We ran r2SCAN on Fe6GaSn (P-6m2) (on the lattice of Fe6GaGe) and found that its net magnetic moment μ is 1.82 μB/atom.

When Sc2CF2 (P-3m1) is calculated with r2SCAN+rVV10, the modulus of rigidity (Hill average) is 63.96 GPa, the Hill-averaged Young's modulus is 154.8 GPa, the C11 is 282.1 GPa, the C12 is 82.06 GPa and the C13 is 71.34 GPa.